Computed values

According to PBE0-D3(BJ)//ωB97X-D3(BJ), the gas-phase ion-pair formation e⁻ + HfCl3(OSiMe3) → HfCl2(OSiMe3)⁺ (rearranged) + Cl⁻ + e⁻ (remark: not checked against measurements) has a 0 K thermochemical threshold energy of 8.18 eV. According to r2SCAN-D4//ωB97X-D3(BJ), the gas-phase ion-pair formation e⁻ + Si(NEtMe)(OMe)2 → Si(OMe)2⁺ + NEtMe⁻ + e⁻ (remark: not checked against measurements) has a 0 K thermochemical threshold energy of 9.74 eV. At the B2GP-PLYP-D3(BJ)//ωB97X-D3(BJ) level, the gas-phase ion-pair formation e⁻ + SbH2Me → SbHMe⁺ + H⁻ + e⁻ (remark: not checked against measurements) shows a 0 K thermochemical threshold energy of 10.19 eV. At the B2GP-PLYP-D3(BJ)//ωB97X-D3(BJ) level, the gas-phase dissociative ionization e⁻ + SnCl2(OiPr) → SnCl2⁺ + OiPr + 2 e⁻ (remark: not checked against measurements) shows a 0 K thermochemical threshold energy of 11.39 eV. At the r2SCAN-D4//ωB97X-D3(BJ) level, the gas-phase dissociative ionization e⁻ + Si(vinyl)F2 → SiF2⁺ + C2H3 + 2 e⁻ (remark: not checked against measurements) shows a 0 K thermochemical threshold energy of 12.68 eV. According to B2GP-PLYP-D3(BJ)//ωB97X-D3(BJ), the gas-phase electron-impact dissociative ionization e + Ti(SH)₃ → Ti(SH)₂⁺ + SH + 2e (remark: not checked against measurements) has a 0 K thermochemical threshold energy of 10.87 eV. According to PBE0-D3(BJ)//ωB97X-D3(BJ), the gas-phase dissociative ionization e⁻ + ClO2F → ClOF⁺ + O + 2 e⁻ (remark: not checked against measurements) has a 0 K thermochemical threshold energy of 13.70 eV. According to B2GP-PLYP-D3(BJ)//ωB97X-D3(BJ), the gas-phase EI fragmentation SO₂F₂ + e⁻ → [SO₂F]⁺ + F + 2e⁻ (remark: not checked against measurements) has a 0 K thermochemical threshold energy of 15.01 eV. At the PBE0-D3(BJ)//ωB97X-D3(BJ) level, the gas-phase dissociative ionization e⁻ + Ir(acac)(CO)2 → Ir(acac)(CO) + CO⁺ + 2 e⁻ (acac: acetylacetonato) (remark: not checked against measurements) shows a 0 K thermochemical threshold energy of 17.10 eV. At the r2SCAN-D4//ωB97X-D3(BJ) level, the gas-phase dissociative ionization e⁻ + SiF4(NHMe2) → SiF4 + HNMe2⁺ + 2 e⁻ (remark: not checked against measurements) shows a 0 K thermochemical threshold energy of 8.51 eV. At the r2SCAN-D4//ωB97X-D3(BJ) level, the reaction PH₂(OH)(g) + e⁻ → PH(OH)⁺(g) + H⁻(g) + e⁻ (remark: not checked against measurements) shows a 0 K thermochemical threshold energy of 10.96 eV. According to ωB97M-V//ωB97X-D3(BJ), dissociative electron attachment to gas-phase NiOF yielding NiO⁻ + F (remark: not checked against measurements; a ground state's spin is unsure) has a 0 K thermochemical threshold energy of 3.13 eV. According to PBE0-D3(BJ)//ωB97X-D3(BJ), the gas-phase dissociative electron attachment e⁻ + Si(iPr)Cl2 → SiCl2 + iPr⁻ (remark: not checked against measurements) has a 0 K thermochemical threshold energy of 2.25 eV. At the B2GP-PLYP-D3(BJ)//ωB97X-D3(BJ) level, dissociative electron attachment to gas-phase GeH₃(NCO) producing GeH₃⁻ and NCO (remark: not checked against measurements) shows a 0 K thermochemical threshold energy of 2.79 eV. At the r2SCAN-D4//ωB97X-D3(BJ) level, the gas-phase electron-impact dissociative ionization CF₂Cl₂ + e⁻ → Cl⁺ + CF₂Cl + 2e⁻ shows a 0 K thermochemical threshold energy of 16.34 eV. According to r2SCAN-D4//ωB97X-D3(BJ), the OH⁺ + HOPHO + 2e⁻ fragmentation channel of gas-phase H₃PO₃ under electron impact (parent molecule: phosphonic acid) (remark: not checked against measurements) has a 0 K thermochemical threshold energy of 17.81 eV.